Crystal, Case, Method, Remark, Result
interstitial O at the 180° domain wall on (010) in polar orthorhombic (Pca21) Hf0.5Zr0.5O2, "with the tetragonal pattern reversed and the polar layers in register, which is locally Pbca, cations ordered in planes that alternate along c, charge -2, defect at (0.5, 0, 1) of the non-polar parent's cell, one defect per 53 Å² of wall, wall moving with oxygen crossing the cation plane", LDA on r2SCAN+rVV10 geometries, "not checked against measurements; the defect partly reverses its neighbours; the defect changes its form as the wall passes; a layer can be half reversed, so the wall's places are only nominal; the extra O can hold its layer partly reversed; a lower path may be missing; uncorrected for its images' field, which can attract the wall", highest overall climb for the wall to pass the defect (easier direction) 0.986 eV; highest overall climb for the wall to pass the defect (harder direction) 1.000 eV
Al in place of Hf at the head-to-tail 90° domain wall on (011) in polar orthorhombic (Pca21) HfO2, "a twin that exchanges b and c, by the operation (a,c,b), charge -1, defect at (0.5, 0.5, 0) of the non-polar parent's cell, one defect per 74 Å² of wall, wall moving with oxygen staying in its cation tetrahedron", r2SCAN+rVV10, "not checked against measurements; the periodic cell distorts the wall's potential step; the wall slides freely from some places; only estimated from the clean wall's barrier; uncorrected for its images' field, which can attract the wall", highest overall climb for the wall to pass the defect (easier direction) 0.319 eV; highest overall climb for the wall to pass the defect (harder direction) 0.353 eV
Si_Hf at the head-to-tail 90° (011) DW in o-Hf0.5Zr0.5O2 (Pca21), "a twin that exchanges b and c, by the operation (a,c,b), cations ordered in planes that alternate along a, charge 0, defect at (0, 0, 0) of the non-polar parent's cell, one defect per 75 Å² of wall, wall moving with oxygen staying in its cation tetrahedron", LDA on r2SCAN+rVV10 geometries, not checked against measurements; the wall slides freely from some places; only estimated from the clean wall's barrier, highest overall climb for the wall to pass the defect (easier direction) 0.463 eV; highest overall climb for the wall to pass the defect (harder direction) 0.465 eV
Sc in place of Zr at the 180° domain wall on (010) in polar orthorhombic (Pca21) ZrO2, "with the tetragonal pattern kept and the polar layers in register, charge -1, defect at (0, 0, 0) of the non-polar parent's cell, one defect per 54 Å² of wall, wall moving with oxygen staying in its cation tetrahedron", LDA on r2SCAN+rVV10 geometries, "not checked against measurements; the wall slides freely from some places; uncorrected for its images' field, which can attract the wall", highest overall climb for the wall to pass the defect (easier direction) 0.371 eV; highest overall climb for the wall to pass the defect (harder direction) 0.376 eV
Fe in place of Ti paired with a vacancy of O at the head-to-tail 90° domain wall on (101) in tetragonal PbTiO3, "charge +1, defect at (0.5, 0.5, 0.5) and (0.5, 0.5, 0) of the non-polar parent's cell, one defect per 89 Å² of wall", PBEsol on r2SCAN+rVV10 geometries, "not checked against measurements; the periodic cell distorts the wall's potential step; uncorrected for its images' field, which can attract the wall; a lower bound", highest overall climb for the wall to pass the defect (easier direction) 0.284 eV; highest overall climb for the wall to pass the defect (harder direction) 0.406 eV
V_O–Y_Hf defect associate at the (011) wall between head-to-tail 90° domains in polar Pca2₁ Hf0.5Zr0.5O2, "a twin that exchanges b and c, by the operation (a,c,b), cations ordered in planes that alternate along a, charge +1, defect at (0, 0, 0) and (0.25, -0.25, -0.25) of the non-polar parent's cell, 3-fold O site, one defect per 75 Å² of wall, wall moving with oxygen staying in its cation tetrahedron", LDA on r2SCAN+rVV10 geometries, "not checked against measurements; the periodic cell distorts the wall's potential step; the wall slides freely from some places; only estimated from the clean wall's barrier; uncorrected for its images' field, which can attract the wall", highest overall climb for the wall to pass the defect (easier direction) 0.745 eV; highest overall climb for the wall to pass the defect (harder direction) 0.746 eV
(Sc_Ga)₂ complex at the 180° domain wall lying in the (21-30) plane of wurtzite GaN, "an IDB* with a kink every 2½ cells, whose step moves those kinks, charge 0, defect at (0.333, 0.667, 0) and (-0.333, 0.333, -0.5) of the non-polar parent's cell, one defect per 87 Å² of wall", r2SCAN on r2SCAN+rVV10 geometries, not checked against measurements, highest overall climb for the wall to pass the defect (easier direction) 1.389 eV; highest overall climb for the wall to pass the defect (harder direction) 1.393 eV; barrier for the same area of wall without the defect 1.135 eV
V_O–La_Hf defect associate at the (011) wall between head-to-tail 90° domains in polar Pca2₁ HfO2, "a twin that exchanges b and c, by the operation (a,c,b), charge +1, defect at (0, 0, 0) and (0.25, -0.25, -0.25) of the non-polar parent's cell, 3-fold O site, one defect per 74 Å² of wall, wall moving with oxygen staying in its cation tetrahedron", LDA on r2SCAN+rVV10 geometries, "not checked against measurements; the periodic cell distorts the wall's potential step; the wall slides freely from some places; only estimated from the clean wall's barrier; uncorrected for its images' field, which can attract the wall", highest overall climb for the wall to pass the defect (easier direction) 0.784 eV; highest overall climb for the wall to pass the defect (harder direction) 0.786 eV
Y_Hf + V_O complex at the (010)-plane 180° domain wall in Pca2₁ orthorhombic HfO2, "with the tetragonal pattern kept and the polar layers in register, charge +1, defect at (0, 0, 0) and (-0.25, -0.25, 0.25) of the non-polar parent's cell, 3-fold O site, one defect per 53 Å² of wall, wall moving with oxygen staying in its cation tetrahedron", LDA on r2SCAN+rVV10 geometries, "not checked against measurements; the wall slides freely from some places; only estimated from the clean wall's barrier; uncorrected for its images' field, which can attract the wall", highest overall climb for the wall to pass the defect (easier direction) 1.520 eV; highest overall climb for the wall to pass the defect (harder direction) 1.618 eV
Y_Zr + V_O complex at the (100)-plane 180° domain wall in Pca2₁ orthorhombic ZrO2, "with the tetragonal pattern kept and the polar layers in register, charge +1, defect at (0, 0, 0) and (0.25, -0.25, 0.25) of the non-polar parent's cell, 3-fold O site, one defect per 51 Å² of wall, wall moving with oxygen staying in its cation tetrahedron", r2SCAN+rVV10, "not checked against measurements; the defect changes its form as the wall passes; a layer can be half reversed, so the wall's places are only nominal; the wall slides freely from some places; the fixed cell favours places midway through a step; depends on the cell's width; uncorrected for its images' field, which can attract the wall", highest overall climb for the wall to pass the defect (easier direction) 0.718 eV; highest overall climb for the wall to pass the defect (harder direction) 0.814 eV
Si substituting for Al paired with C substituting for N at the 180° domain wall on (11-20) in wurtzite AlN, "the armchair inversion boundary, charge 0, defect at (0.333, 0.667, 0) and (-0.333, 0.333, 0) of the non-polar parent's cell, one defect per 107 Å² of wall, wall moving held flat", LDA on r2SCAN+rVV10 geometries, not checked against measurements, highest overall climb for the wall to pass the defect (easier direction) 2.327 eV; highest overall climb for the wall to pass the defect (harder direction) 2.361 eV; barrier for the same area of wall without the defect 1.946 eV
Mn_Ti defect at a head-to-tail 90° (101) domain wall in tetragonal PbTiO3, "charge 0, defect at (0.5, 0.5, 0.5) of the non-polar parent's cell, one defect per 89 Å² of wall", PBEsol on r2SCAN+rVV10 geometries, not checked against measurements; a lower bound, highest overall climb for the wall to pass the defect (easier direction) 0.122 eV; highest overall climb for the wall to pass the defect (harder direction) 0.162 eV; barrier for the same area of wall without the defect 0.047 eV